Simulation summary

| Formula | Symmetry | Case | Method | Remark | Result |
|---|---|---|---|---|---|
| tetragonal Zn2Pd9Hf | P4/mmm, tetragonal | Ag_Pd center (site 2 of 4), site fraction 1/36 | HSE12s | - | D(E) averaged from about 0.4 eV below to about 0.4 eV above EF 0.535 states/eV per atom |
| orthorhombic Cu5CoTi6 | Cmm2, orthorhombic | - | optPBE-vdW | - | D(E) averaged from about 0.4 eV below to about 0.4 eV above EF 0.754 states/eV per atom |
| HfVTa4Si4 | P4/m | - | PBEsol | - | D(E) averaged from about 0.4 eV below to about 0.4 eV above EF 0.534 states/eV per atom; VTa2Si2–HfTa2Si2 mixing energy (P4/mbm endmembers as reference) 22.43 meV atom⁻¹ |
| tetragonal Al4Ir5Mo | P4/mmm, tetragonal | V_Mo (q = 0) center, 40-atom supercell | HSE06 | - | D(E) averaged from about 0.4 eV below to about 0.4 eV above EF 0.224 states/eV per atom |
| monoclinic Pd8CoFe2 | C2/m, monoclinic | - | r2SCAN | - | D(E) averaged from about 0.4 eV below to about 0.4 eV above EF 0.629 states/eV per atom; degree of spin polarisation around EF -49.72 %; maximum site-projected spin moment 3.410 μB |
| Mg7Au | Fm-3m | - | PBEsol | doubtful | D(E) averaged from about 0.4 eV below to about 0.4 eV above EF 0.486 states/eV per atom |
| ScIr2In | P4/mmm | neutral Ir vacancy, 32-atom cell | PBEsol | - | D(E) averaged from about 0.4 eV below to about 0.4 eV above EF 0.294 states/eV per atom |
| Pt2PdAu9 | P4/mmm | Zn substituting for Au (site 2 of 4), 1 in 18 | r2SCAN | - | D(E) averaged from about 0.4 eV below to about 0.4 eV above EF 0.332 states/eV per atom |
| Bi2Te3-type In2Te3 | R-3m | Ta substituting for In, 25% Ta | LDA | - | D(E) averaged from about 0.4 eV below to about 0.4 eV above EF 0.506 states/eV per atom |
| LaIr2Si2 | P4/nmm | - | r2SCAN | - | D(E) averaged from about 0.4 eV below to about 0.4 eV above EF 0.509 states/eV per atom |
| hexagonal Zr2Hf3Ge3 | P6_3/mcm, hexagonal | In_Ge center, site fraction 1/12 | OFR2 | - | D(E) averaged from about 0.4 eV below to about 0.4 eV above EF 0.513 states/eV per atom |
| Zr2FeSi2 | C2/m | neutral Fe vacancy, 30-atom cell | EV93 | - | D(E) averaged from about 0.4 eV below to about 0.4 eV above EF 0.640 states/eV per atom |
| ZrPdGe | P21/m | neutral Pd-on-Zr antisite (next to 5 Ge, 6 Pd and 4 Zr), 36-atom cell | HSEsol | - | D(E) averaged from about 0.4 eV below to about 0.4 eV above EF 0.276 states/eV per atom |
| rhombohedral Mo3Ta4 | R-3m, rhombohedral | Mo_Ta (q = 0) center (site 1 of 2), 28-atom supercell | r2SCAN | - | D(E) averaged from about 0.4 eV below to about 0.4 eV above EF 0.702 states/eV per atom |
| Ge5Si3C6 | Cm | As substituting for Si (site 3 of 3), 1 in 9 | r2SCAN | - | D(E) averaged from about 0.4 eV below to about 0.4 eV above EF 0.141 states/eV per atom |
| LaAuGe2 | P21/m | - | PBEsol | doubtful | D(E) averaged from about 0.4 eV below to about 0.4 eV above EF 0.343 states/eV per atom |
| cubic AlCuNiZr | F-43m, cubic | Ga_Al center, site fraction 1/8 | BLYP | - | D(E) averaged from about 0.4 eV below to about 0.4 eV above EF 0.471 states/eV per atom |
| trigonal Al5Cu5Ag2 | P3m1, trigonal | - | LDA | - | D(E) averaged from about 0.4 eV below to about 0.4 eV above EF 0.326 states/eV per atom |
| tetragonal Zn5CuIr2 | I4/mmm, tetragonal | In_Zn center (next to 2 Cu, 4 Ir and 6 Zn), site fraction 1/20 | vdW-DF-C09 | - | D(E) averaged from about 0.4 eV below to about 0.4 eV above EF 0.362 states/eV per atom |
| AlB2-type TaB2 | - | Ce_Ta center, dopant: Ce, 25% | PBEsol | - | D(E) averaged from about 0.4 eV below to about 0.4 eV above EF 0.403 states/eV per atom |
| cubic Ru4YLa | F-43m, cubic | V_Ru (q = 0) center, 24-atom supercell | LDA | - | D(E) averaged from about 0.4 eV below to about 0.4 eV above EF 1.294 states/eV per atom |
| tetragonal Sn7Ir5 | I4mm, tetragonal | - | HSE12 | - | D(E) averaged from about 0.4 eV below to about 0.4 eV above EF 0.257 states/eV per atom |
| tetragonal AuTa2 | I4/mcm, tetragonal | - | v2-sregTM | - | D(E) averaged from about 0.4 eV below to about 0.4 eV above EF 0.808 states/eV per atom |
| tetragonal CuPd2Fe | P4/mmm, tetragonal | - | PBEsol | - | D(E) averaged from about 0.4 eV below to about 0.4 eV above EF 0.725 states/eV per atom; degree of spin polarisation around EF -42.05 %; maximum site-projected spin moment 3.013 μB |
| orthorhombic Ga3InZn4Zr8 | Immm, orthorhombic | - | SOGGA | - | D(E) averaged from about 0.4 eV below to about 0.4 eV above EF 0.701 states/eV per atom |
| monoclinic Pt3SSe3Te2 | Cm, monoclinic | - | HISS | - | D(E) averaged from about 0.4 eV below to about 0.4 eV above EF 0.108 states/eV per atom |
| tetragonal AlAg3La | I4mm, tetragonal | In_Al center, site fraction 1/5 | optB88-vdW | - | D(E) averaged from about 0.4 eV below to about 0.4 eV above EF 0.724 states/eV per atom |
| trigonal Al3Mn8Hf | P3m1, trigonal | - | optPBE-vdW | - | D(E) averaged from about 0.4 eV below to about 0.4 eV above EF 1.268 states/eV per atom; degree of spin polarisation around EF 8.42 %; maximum site-projected spin moment 1.648 μB |
| tetragonal Nb3Ti4C3N4 | I4mm, tetragonal | - | optPBE-vdW | - | D(E) averaged from about 0.4 eV below to about 0.4 eV above EF 0.413 states/eV per atom |
| Ru2Cu3Pt5Al4 | Amm2 | - | PBEsol | - | D(E) averaged from about 0.4 eV below to about 0.4 eV above EF 0.669 states/eV per atom; Hill shear modulus 51.93 GPa; VRH-averaged elastic modulus E 142.9 GPa; highest zone-center phonon frequency of the computed cell 352.3 cm⁻¹; RuCu4Al2–RuPt4Al2 mixing energy (I4mm endmembers as reference) -120.6 meV atom⁻¹; Poisson's ratio νH in the Hill approximation 0.376 |
| monoclinic CuY2Te | P2_1/m, monoclinic | Cd_Cu center, site fraction 1/8 | PBEsol | - | D(E) averaged from about 0.4 eV below to about 0.4 eV above EF 0.738 states/eV per atom |
| monoclinic ScGe2 | C2/c, monoclinic | Hf_Sc center, site fraction 1/10 | optB88-vdW | - | D(E) averaged from about 0.4 eV below to about 0.4 eV above EF 0.392 states/eV per atom |